DD-r2SCAN run on low quartz (SiO2), substitutional Zn impurity at the Si site (Zn_Si), μ_tot(q = +1) = 1 μB, μ_tot(q = 0) = 0 μB, q = +1 in a metastable atomic configuration (remark: it has rearranged away from the named sites; the same atoms are lower as another defect; one vibration describes it poorly; such barriers missed their lab check, and real ones can be far lower) finished: hole capture barrier from Marcus theory (initial charge state 0) = 0.09 eV
DD-r2SCAN run on monoclinic HfO2 (P21/c), interstitial Hf, net spin 0 μB at charge +4 and 1 μB at charge +3 (remark: an unsure charge correction; such barriers missed their lab check, and real ones can be far lower) finished: Marcus-theory energy barrier to electron capture, initial charge +4 = 1.14 eV